crystal, space group, method, result, experimental value
Ti3Ni3BP2, P-62m, r2SCAN meta-GGA, density 6.20 g/cm³; energy above competing phases 73 meV/atom; cohesive energy 5.50 eV/atom; states at Fermi level 0.55 per eV per atom, -
uranium mercury phosphide (UHgP), "P6₃/mmc, hexagonal", DFT (PBE), density 12.43 g/cm³; energy above competing phases 700 meV/atom; cohesive energy 3.27 eV/atom; states at Fermi level 1.67 per eV per atom, -
cadmium zinc indium telluride (CdZn₂InTe₄), "R3m, rhombohedral", r2SCAN+rVV10, density 5.96 g/cm³; energy above competing phases 44 meV/atom; cohesive energy 2.63 eV/atom; states at Fermi level 0.12 per eV per atom, -
copper vanadium bromide (CuVBr₄), "P2/c, monoclinic", r2SCAN+U+rVV10, density 4.70 g/cm³, -
actinium cobalt aluminum oxide (Ac₂CoAlO₆), "Fm3̄m, cubic", r2SCAN meta-GGA, density 9.19 g/cm³; energy above competing phases -3 meV/atom; cohesive energy 6.31 eV/atom, -
potassium beryllium fluoride (KBeF₃), "Pnma, orthorhombic", r2SCAN+rVV10, density 2.51 g/cm³; energy above competing phases 4 meV/atom; cohesive energy 4.90 eV/atom, -
CsClO₄, "I4₁/amd, tetragonal", r2SCAN meta-GGA, density 3.46 g/cm³; energy above competing phases 18 meV/atom; cohesive energy 2.97 eV/atom, "CsClO4 (H0_2, Pnma): density 3.327 g/cm³"
HgIF, "P4/nmm, tetragonal", r2SCAN+rVV10, density 6.62 g/cm³; energy above competing phases 105 meV/atom; cohesive energy 1.92 eV/atom, -
Na₂GeTeO₆, "R3, rhombohedral", DFT (PBE), density 4.50 g/cm³; energy above competing phases -37 meV/atom; cohesive energy 4.21 eV/atom, -
Ta₂Cu₃Ga intermetallic, "P6₃/mmc, hexagonal", DFT (PBE), density 12.11 g/cm³; energy above competing phases 63 meV/atom; cohesive energy 4.96 eV/atom; states at Fermi level 1.09 per eV per atom, -
strontium cadmium tungsten oxide (Sr₂CdWO₆), "C2/m, monoclinic", r2SCAN meta-GGA, density 6.89 g/cm³; energy above competing phases 10 meV/atom; cohesive energy 5.59 eV/atom, -
rubidium manganese chromium oxide (RbMn₃CrO₈), "Cm, monoclinic", r2SCAN+rVV10, density 5.17 g/cm³; energy above competing phases -22 meV/atom; cohesive energy 5.12 eV/atom, -